| crystal | system | theory | remark | result |
|---|---|---|---|---|
| amorphous In-Ga-Zn oxide (In:Ga:Zn = 5:1:6) | In atom (neighbours O at 2.05, 2.05 and 2.14 Å; nearest metal Zn at 3.34 Å; 1.96 Å from the defect) with the most spin in its sphere at an O vacancy holding one H (charge 0; as H on metal; the missing O was bonded to 2 In and 2 Zn; nearest metals In at 2.0 Å, Zn at 2.0 Å, In at 2.2 Å, Zn at 2.7 Å and Ga at 3.6 Å) | HSE06 on r2SCAN geometries | a learned potential made the glass; this form is never the stable one in HSE06 | s-projected atomic spin population (PAW sphere) 0.172 electrons; spin-up minus spin-down p occupancy of the atom's PAW sphere 0.115 electrons; d-orbital spin population in the atom's PAW sphere 0.000 electrons |
| glassy InGaZnO4 | In atom (neighbours O at 2.05, 2.10, 2.11, 2.25, 2.33 and 2.64 Å; nearest metal Zn at 3.12 Å; 3.57 Å from the defect) at interstitial H (charge 0; as H on metal; nearest metals Zn at 1.7 Å, Zn at 2.7 Å, Zn at 2.8 Å, Ga at 2.9 Å and Zn at 3.0 Å) | DFT-r2SCAN | a learned potential made the glass; this form is never the stable one in HSE06 | s-projected atomic spin population (PAW sphere) -0.001 electrons; spin-up minus spin-down p occupancy of the atom's PAW sphere -0.001 electrons; d-orbital spin population in the atom's PAW sphere 0.000 electrons |
| glassy Ga2O3 | Ga atom (neighbours O at 1.84, 1.84, 1.85 and 1.85 Å; nearest metal Ga at 3.00 Å; 4.59 Å from the defect) at an O vacancy (charge +1; the missing O was bonded to 3 Ga; nearest metals Ga at 1.7 Å, Ga at 1.8 Å, Ga at 2.1 Å, Ga at 3.1 Å and Ga at 3.1 Å) | LAK on r2SCAN geometries | a learned potential made the glass; this form is never the stable one in HSE06 | s-projected atomic spin population (PAW sphere) 0.006 electrons; spin-up minus spin-down p occupancy of the atom's PAW sphere 0.004 electrons; d-orbital spin population in the atom's PAW sphere 0.001 electrons |
| amorphous mixed oxide of indium, gallium and zinc in the atomic proportions 1:2:1 | Ga atom (neighbours O at 1.85, 1.91 and 1.93 Å; nearest metal Zn at 2.96 Å; 1.78 Å from the defect) with the most spin in its sphere at an O vacancy (charge +1; the missing O was bonded to 1 In and 2 Ga; nearest metals Ga at 1.8 Å, Ga at 2.3 Å, In at 3.3 Å, In at 3.3 Å and Ga at 3.5 Å) | LAK on r2SCAN geometries | a learned potential made the glass; this form is never the stable one in HSE06 | s-projected atomic spin population (PAW sphere) 0.185 electrons; spin-up minus spin-down p occupancy of the atom's PAW sphere 0.129 electrons; d-orbital spin population in the atom's PAW sphere -0.005 electrons |
| amorphous mixed oxide of indium, gallium and zinc in the atomic proportions 1:4:1 | In atom (neighbours O at 2.10, 2.13, 2.14, 2.15 and 2.18 Å; nearest metal Ga at 2.98 Å; 7.6 Å from the defect) at an O vacancy holding one H (charge 0; as H on metal; the missing O was bonded to 1 In, 1 Ga and 2 Zn; nearest metals Zn at 1.7 Å, Zn at 1.9 Å, Ga at 2.2 Å, In at 2.4 Å and Ga at 3.5 Å) | LAK on r2SCAN geometries | a learned potential made the glass; this form is never the stable one in HSE06 | s-projected atomic spin population (PAW sphere) 0.002 electrons; spin-up minus spin-down p occupancy of the atom's PAW sphere 0.001 electrons; d-orbital spin population in the atom's PAW sphere 0.001 electrons |
| amorphous GaZnO_x (Ga/Zn = 2/1) | Ga atom (neighbours O at 1.84, 1.85 and 1.90 Å; H at 1.63 Å; nearest metal Ga at 3.12 Å; 1.63 Å from the defect) at an O vacancy holding one H (charge 0; as H on metal; the missing O was bonded to 3 Ga; nearest metals Ga at 1.6 Å, Ga at 1.9 Å, Ga at 2.1 Å, Ga at 3.6 Å and Ga at 3.6 Å) | LAK on r2SCAN geometries | a learned potential made the glass; this form is never the stable one in HSE06 | s-projected atomic spin population (PAW sphere) 0.031 electrons; spin-up minus spin-down p occupancy of the atom's PAW sphere 0.038 electrons; d-orbital spin population in the atom's PAW sphere 0.007 electrons |
| amorphous InGaO_x (In/Ga = 1/2) | O atom (neighbours Ga at 1.81 Å (which has 4 O), In at 2.05 Å (6 O), In at 2.09 Å (3 O); 3.72 Å from the defect) at an O vacancy holding one H (charge 0; as H on metal; the missing O was bonded to 2 In and 1 Ga; nearest metals Ga at 1.8 Å, In at 2.2 Å, In at 2.3 Å, Ga at 3.0 Å and Ga at 3.4 Å) | LAK on r2SCAN geometries | a learned potential made the glass; this form is never the stable one in HSE06 | s-projected atomic spin population (PAW sphere) 0.008 electrons; spin-up minus spin-down p occupancy of the atom's PAW sphere 0.073 electrons |
| amorphous In-Ga-Zn oxide (In:Ga:Zn = 1:1:2) | Zn atom (neighbours O at 1.94, 1.95 and 1.99 Å; nearest metal Ga at 2.94 Å; 1.75 Å from the defect) with the most spin in its sphere at an O vacancy (charge +1; the missing O was bonded to 1 In and 2 Zn; nearest metals Zn at 1.7 Å, Zn at 2.2 Å, In at 2.2 Å, Zn at 2.8 Å and In at 3.2 Å) | HSE06 on r2SCAN geometries | a learned potential made the glass; it may ionize in a larger cell; this form is never the stable one in HSE06 | s-projected atomic spin population (PAW sphere) 0.066 electrons; spin-up minus spin-down p occupancy of the atom's PAW sphere 0.047 electrons; d-orbital spin population in the atom's PAW sphere 0.002 electrons |
| amorphous InZnO_x (In/Zn = 1/2) | In atom (neighbours O at 2.08, 2.09, 2.22 and 2.27 Å; nearest metal Zn at 2.97 Å; 1.92 Å from the defect) with the most spin in its sphere at an O vacancy holding one H (charge 0; as H on metal; the missing O was bonded to 1 In and 3 Zn; nearest metals In at 1.9 Å, Zn at 1.9 Å, In at 2.4 Å, In at 2.6 Å and Zn at 3.2 Å) | LAK on r2SCAN geometries | a learned potential made the glass; it may ionize in a larger cell; this form is never the stable one in HSE06 | s-projected atomic spin population (PAW sphere) 0.060 electrons; spin-up minus spin-down p occupancy of the atom's PAW sphere 0.047 electrons; d-orbital spin population in the atom's PAW sphere 0.005 electrons |
| amorphous InGaO_x (In/Ga = 3/1) | In atom (neighbours O at 2.07, 2.09, 2.11, 2.13 and 2.36 Å; nearest metal In at 3.26 Å; 1.96 Å from the defect) at an O vacancy holding one H (charge 0; as H on metal; the missing O was bonded to 4 In; nearest metals In at 1.9 Å, In at 2.0 Å, In at 2.4 Å, In at 3.8 Å and In at 3.8 Å) | LAK on r2SCAN geometries | a learned potential made the glass; it may ionize in a larger cell; this form is never the stable one in HSE06 | s-projected atomic spin population (PAW sphere) 0.014 electrons; spin-up minus spin-down p occupancy of the atom's PAW sphere 0.012 electrons; d-orbital spin population in the atom's PAW sphere 0.007 electrons |
| amorphous mixed oxide of indium, gallium and zinc in the atomic proportions 2:3:1 | In atom (neighbours O at 2.10, 2.12, 2.19, 2.23, 2.26 and 2.38 Å; nearest metal Ga at 2.98 Å; 4.91 Å from the defect) at an O vacancy (charge +1; the missing O was bonded to 2 Ga and 1 Zn; nearest metals Ga at 1.8 Å, Zn at 2.0 Å, In at 2.5 Å, Ga at 3.0 Å and Zn at 3.2 Å) | DFT-r2SCAN | a learned potential made the glass; it may ionize in a larger cell; this form is never the stable one in HSE06 | s-projected atomic spin population (PAW sphere) 0.007 electrons; spin-up minus spin-down p occupancy of the atom's PAW sphere 0.002 electrons; d-orbital spin population in the atom's PAW sphere 0.001 electrons |
| amorphous InGaO_x (In/Ga = 1/1) | In atom (neighbours O at 2.13, 2.19, 2.22, 2.23, 2.23 and 2.29 Å; nearest metal Ga at 3.09 Å; 4.83 Å from the defect) at an O vacancy (charge +1; the missing O was bonded to 1 In and 2 Ga; nearest metals Ga at 1.7 Å, Ga at 1.7 Å, In at 2.6 Å, In at 3.6 Å and In at 3.9 Å) | LAK on r2SCAN geometries | a learned potential made the glass; this form is never the stable one in HSE06 | s-projected atomic spin population (PAW sphere) 0.002 electrons; spin-up minus spin-down p occupancy of the atom's PAW sphere 0.001 electrons; d-orbital spin population in the atom's PAW sphere 0.001 electrons |
| amorphous InGaO_x (In/Ga = 1/5) | Ga atom (neighbours O at 1.82, 1.88, 1.88 and 1.88 Å; nearest metal Ga at 3.02 Å; 4.72 Å from the defect) at an O vacancy holding one H (charge 0; as H on metal; the missing O was bonded to 1 In and 2 Ga; nearest metals Ga at 1.9 Å, In at 2.1 Å, Ga at 2.1 Å, Ga at 3.1 Å and Ga at 3.6 Å) | DFT-r2SCAN | a learned potential made the glass; this form is never the stable one in HSE06 | s-projected atomic spin population (PAW sphere) 0.006 electrons; spin-up minus spin-down p occupancy of the atom's PAW sphere 0.006 electrons; d-orbital spin population in the atom's PAW sphere 0.002 electrons |
| amorphous InZnO_x (In/Zn = 1/5) | Zn atom (neighbours O at 1.92, 1.93, 1.96 and 1.97 Å; nearest metal Zn at 2.79 Å; 3.03 Å from the defect) at interstitial H (charge 0; as H on metal; nearest metals Zn at 1.7 Å, Zn at 1.8 Å, Zn at 2.1 Å, Zn at 3.0 Å and Zn at 3.1 Å) | LAK on r2SCAN geometries | a learned potential made the glass; the structure isn't a minimum in HSE06; this form is never the stable one in HSE06 | s-projected atomic spin population (PAW sphere) -0.002 electrons; spin-up minus spin-down p occupancy of the atom's PAW sphere -0.003 electrons; d-orbital spin population in the atom's PAW sphere 0.013 electrons |
| amorphous GaZnO_x (Ga/Zn = 1/1) | Ga atom (neighbours O at 1.83, 1.85, 1.86 and 1.92 Å; nearest metal Zn at 2.93 Å; 6.03 Å from the defect) at an O vacancy holding one H (charge 0; as H on metal; the missing O was bonded to 3 Ga; nearest metals Ga at 1.8 Å, Ga at 1.9 Å, Ga at 2.3 Å, Zn at 3.1 Å and Zn at 3.2 Å) | HSE06 on r2SCAN geometries | a learned potential made the glass; this form is never the stable one in HSE06 | s-projected atomic spin population (PAW sphere) -0.001 electrons; spin-up minus spin-down p occupancy of the atom's PAW sphere -0.001 electrons; d-orbital spin population in the atom's PAW sphere 0.000 electrons |
| amorphous InZnO_x (In/Zn = 1/3) | Zn atom (neighbours O at 1.93, 1.95 and 1.98 Å; nearest metal Zn at 2.85 Å; 1.58 Å from the defect) at an O vacancy (charge +1; the missing O was bonded to 1 In and 3 Zn; nearest metals Zn at 1.6 Å, In at 2.1 Å, Zn at 2.1 Å, Zn at 2.5 Å and Zn at 3.1 Å) | LAK on r2SCAN geometries | a learned potential made the glass; it may ionize in a larger cell; this form is never the stable one in HSE06 | s-projected atomic spin population (PAW sphere) 0.033 electrons; spin-up minus spin-down p occupancy of the atom's PAW sphere 0.035 electrons; d-orbital spin population in the atom's PAW sphere 0.009 electrons |